compound; symmetry; system; method; result; measured
RhPdIn2; P4/mmm; -; r2SCAN; "D_calc 10.75 g/cm³; E_compound − E_competing phases 17 meV/atom; atomization energy per atom 4.11 eV atom⁻¹; total density of states (TDOS) at EF 0.49 per eV per atom"; -
K9Pb; P-3m1, #164; no spin; r2SCAN; "D_calc 1.30 g/cm³; atomization energy per atom 1.08 eV atom⁻¹; total density of states (TDOS) at EF 0.667 per eV per atom"; -
Cs4CoO3; Imm2; -; r2SCAN; "D_calc 3.33 g/cm³; E_compound − E_competing phases 93 meV/atom; atomization energy per atom 3.17 eV atom⁻¹"; -
LiMnVS3; R3c, #161; -; r2SCAN; "D_calc 3.65 g/cm³; E_compound − E_competing phases 57 meV/atom; atomization energy per atom 4.29 eV atom⁻¹; total density of states (TDOS) at EF 0.13 per eV per atom"; -
ScNiGa; P-62m, #189; -; r2SCAN; "D_calc 6.26 g/cm³; atomization energy per atom 4.51 eV atom⁻¹; total density of states (TDOS) at EF 0.80 per eV per atom"; -
Sc3Co2NiC3; Cccm; -; r2SCAN; "D_calc 4.94 g/cm³; E_compound − E_competing phases 55 meV/atom; atomization energy per atom 5.85 eV atom⁻¹; total density of states (TDOS) at EF 0.45 per eV per atom"; -
C3S2Cl4; P21/m, #11; -; r2SCAN+D4; "D_calc 2.16 g/cm³; E_compound − E_competing phases 142 meV/atom"; -
Li3NiCu5Ge3; P3m1, #156; -; r2SCAN; "D_calc 7.00 g/cm³; E_compound − E_competing phases 27 meV/atom; atomization energy per atom 3.56 eV atom⁻¹; total density of states (TDOS) at EF 0.26 per eV per atom"; -
Li2CuW2O8; P-1, #2; -; PBE; "D_calc 6.50 g/cm³; E_compound − E_competing phases 24 meV/atom; atomization energy per atom 5.69 eV atom⁻¹"; -
SrCaTe2; Pnma, #62; -; PBE; "D_calc 4.48 g/cm³; E_compound − E_competing phases 33 meV/atom; atomization energy per atom 3.76 eV atom⁻¹"; -
Bi2BrCl5; Cm, #8; -; PBE; "D_calc 3.36 g/cm³; E_compound − E_competing phases 39 meV/atom; atomization energy per atom 2.66 eV atom⁻¹"; -
Mg5Ni3Mn2O9; P4/mmm, #123; -; r2SCAN; "D_calc 5.01 g/cm³; E_compound − E_competing phases 102 meV/atom; atomization energy per atom 5.02 eV atom⁻¹; total density of states (TDOS) at EF 0.04 per eV per atom"; -
MnInO3; R3; -; r2SCAN+U; "D_calc 6.30 g/cm³; E_compound − E_competing phases 85 meV/atom"; -
Pd5Ag2ZnSn2; C2/m, #12; -; r2SCAN; "D_calc 10.77 g/cm³; E_compound − E_competing phases 30 meV/atom; atomization energy per atom 3.83 eV atom⁻¹; total density of states (TDOS) at EF 0.37 per eV per atom"; -
LiMgPdSn-type MnFeCoSi; -; -; r2SCAN; "D_calc 7.63 g/cm³; E_compound − E_competing phases 71 meV/atom; atomization energy per atom 4.63 eV atom⁻¹; total density of states (TDOS) at EF 0.30 per eV per atom"; -
SOCl2·H2O; P21; -; r2SCAN+D4; "D_calc 1.86 g/cm³; E_compound − E_competing phases 54 meV/atom"; -
CaMgRhH5; P4/nmm, #129; -; r2SCAN; "D_calc 3.52 g/cm³; atomization energy per atom 3.15 eV atom⁻¹"; -
wolframite-type NiMoO4; P2/c; -; r2SCAN; "D_calc 5.77 g/cm³; E_compound − E_competing phases -69 meV/atom; atomization energy per atom 5.45 eV atom⁻¹"; -
dimorphite (As4S3); Pnma, #62; -; r2SCAN+D4; "D_calc 3.49 g/cm³; E_compound − E_competing phases 13 meV/atom"; density = 3.6 g/cm³ (dimorphite (II), synthetic)
GaTeSe5Cl3; Cm; -; rev-vdW-DF2; D_calc 3.20 g/cm³; -
Fe9Ir7; Pm-3m, #221; -; r2SCAN; "D_calc 14.29 g/cm³; E_compound − E_competing phases 37 meV/atom; atomization energy per atom 5.90 eV atom⁻¹; total density of states (TDOS) at EF 0.62 per eV per atom"; -
Lu3Mg2CrS8; R-3m, #166; -; r2SCAN; "D_calc 4.69 g/cm³; E_compound − E_competing phases 38 meV/atom; atomization energy per atom 5.00 eV atom⁻¹"; -
CaPb2TeO6; P21/c, #14; -; r2SCAN; "D_calc 7.84 g/cm³; atomization energy per atom 4.43 eV atom⁻¹"; CaPb2TeO6 (monoclinic): density = 7.888 g/cm³ (X-ray density)
Sr2OsO5; C2/c; -; r2SCAN; "D_calc 5.72 g/cm³; E_compound − E_competing phases 53 meV/atom; atomization energy per atom 5.46 eV atom⁻¹"; -